Calculated properties

| compound | case | functional | remark | result |
|---|---|---|---|---|
| W (110), bare | inhibitor layer of acetylacetone (enol) (bound by Hacac → C5H7O2* + ½ H2), in-plane cell area 1.48 nm² | optB88-vdW//r2SCAN+rVV10 | r2SCAN+rVV10 missed its lab check on layers' densities and losses; this form may be reached only by further steps | saturation coverage (until sites run out or further molecules gain over 2.0 eV less than the first) 2.7 molecules per nm² |
| hydroxylated w-ZnO(0001) with 5.6 bridging OH nm⁻² | inhibitor layer of butanethiol (bound by BuSH + OH* → C4H9S* + H2O), in-plane cell area 1.44 nm² | rev-vdW-DF2//r2SCAN+rVV10 | r2SCAN+rVV10 missed its lab check on layers' densities and losses | saturation coverage (until sites run out or further molecules gain over 1.0 eV less than the first) 5.5 molecules per nm² |
| O-precovered Mo(110) (θ = 0.5 ML, threefold hollows, 2×1 structure) | inhibitor layer of butanethiol (bound by BuSH → C4H9S* + ½ H2), in-plane cell area 1.82 nm² | rev-vdW-DF2//r2SCAN+rVV10 | r2SCAN+rVV10 missed its lab check on layers' densities and losses | saturation coverage (until sites run out or further molecules gain over 1.3 eV less than the first) 5.0 molecules per nm² |
| a-Al$_2$O$_3$ slab with 7.2 surface OH per nm² | inhibitor layer of dichlorodimethylsilane (bound by SiMe2Cl2 + H* → SiC2H6Cl* + HCl), in-plane cell area 1.11 nm² | rev-vdW-DF2//r2SCAN+rVV10 | r2SCAN+rVV10 missed its lab check on layers' densities and losses; one patch of a glass that a learned potential made; the slab has a lower form | saturation coverage (until sites run out or further molecules gain over 1.0 eV less than the first) 3.6 molecules per nm² |
| Cu (111), bare | inhibitor layer of phenol (bound by phenol → C6H5O* + ½ H2), in-plane cell area 1.48 nm² | rev-vdW-DF2//r2SCAN+rVV10 | r2SCAN+rVV10 missed its lab check on layers' densities and losses; the full layer is bonded otherwise than a lone molecule | saturation coverage (until sites run out or further molecules gain over 0.5 eV less than the first) 4.7 molecules per nm² |
| methyl-terminated amorphous SiO$_2$ with residual OH (2.8 Si-CH$_3$ and 1.4 OH per nm²), a model of SiOCH | inhibitor layer of butylamine (bound by BuNH2 + OH* → C4H10N* + H2O), in-plane cell area 1.45 nm² | rev-vdW-DF2//r2SCAN+rVV10 | r2SCAN+rVV10 missed its lab check on layers' densities and losses; another form might fill its gaps; one patch of a glass that a learned potential made; the slab may have a lower form; this layer may not form | saturation coverage (until sites run out or further molecules gain over 0.6 eV less than the first) 0.7 molecules per nm² |
| amorphous Si3N4 with 4.3 NH2 and 4.3 NH per nm² | inhibitor layer of butylamine (bound by BuNH2 → C4H11N*), 1.16 nm² cell | optB88-vdW//r2SCAN+rVV10 | r2SCAN+rVV10 missed its lab check on layers' densities and losses; another form might fill its gaps; one patch of a glass that a learned potential made; sensitive to the site; the slab has a lower form | saturation coverage (until sites run out or further molecules gain over 0.5 eV less than the first) 1.7 molecules per nm² |
| a-HfO$_2$ slab with 6.7 surface OH per nm² | inhibitor layer of imidazole (bound by imidazole + OH* → C3H3N2* + H2O), in-plane cell area 1.19 nm² | ωB97M-V//r2SCAN+rVV10 | r2SCAN+rVV10 missed its lab check on layers' densities and losses; one patch of a glass that a learned potential made; the full layer is unfavourable at 200 °C and 100 Pa | saturation coverage (until sites run out or further molecules gain over 0.5 eV less than the first) 3.3 molecules per nm² |
| Si(100)-(2×1), with one H on each dimer atom | inhibitor layer of acetic acid (bound by AcOH + H* → C2H3O2* + H2), 1.18 nm² cell | optB88-vdW//r2SCAN+rVV10 | r2SCAN+rVV10 missed its lab check on layers' densities and losses; this layer may not form | saturation coverage (until sites run out or further molecules gain over 0.5 eV less than the first) 6.8 molecules per nm² |
| OH-covered Cu$_2$O(100) (5.6 bridging OH per nm²), a model for native Cu oxide | inhibitor layer of aniline (bound by aniline + OH* → C6H6N* + H2O), in-plane cell area 1.43 nm² | HSE06-D3(BJ)//r2SCAN+rVV10 | r2SCAN+rVV10 missed its lab check on layers' densities and losses | saturation coverage (until sites run out or further molecules gain over 0.5 eV less than the first) 4.2 molecules per nm² |
| clean C54-TiSi$_2$(001) | inhibitor layer of acetylacetone (enol) (bound by Hacac → C5H7O2* + H*), in-plane cell area 1.57 nm² | optB88-vdW//r2SCAN+rVV10 | r2SCAN+rVV10 missed its lab check on layers' densities and losses; the slab has a lower form | saturation coverage (until sites run out or further molecules gain over 1.7 eV less than the first) 2.6 molecules per nm² |
| clean TiN(100) | inhibitor layer of pivalic acid (bound by tBuCOOH → C5H9O2* + ½ H2), in-plane cell area 1.78 nm² | r2SCAN+rVV10 | this method missed its lab check on layers' densities and losses; its electronic state is in doubt | saturation coverage (until sites run out or further molecules gain over 2.0 eV less than the first) 3.9 molecules per nm² |
| Pt (111), bare | inhibitor layer of 3-hexyne (bound by hexyne → C6H9* + ½ H2), in-plane cell area 1.67 nm² | rev-vdW-DF2//r2SCAN+rVV10 | r2SCAN+rVV10 missed its lab check on layers' densities and losses | saturation coverage (until sites run out or further molecules gain over 2.0 eV less than the first) 3.0 molecules per nm² |
| bare Ru(0001) | inhibitor layer of isopropanol (bound by iPrOH → C3H7O* + ½ H2), 1.57 nm² cell | RPBE//r2SCAN+rVV10 | r2SCAN+rVV10 missed its lab check on layers' densities and losses | saturation coverage (until sites run out or further molecules gain over 0.8 eV less than the first) 3.2 molecules per nm² |
| hexagonal La$_2$O$_3$(0001) surface with a hydroxyl density of 10.0 OH/nm² | inhibitor layer of (dimethylamino)trimethylsilane (bound by SiMe3(NMe2) + H* → SiC3H9* + C2H7N), in-plane cell area 1.20 nm² | HSE06-D3(BJ)//r2SCAN+rVV10 | r2SCAN+rVV10 missed its lab check on layers' densities and losses; the slab has a lower form; this layer may not form | saturation coverage (until sites run out or further molecules gain over 0.5 eV less than the first) 2.5 molecules per nm² |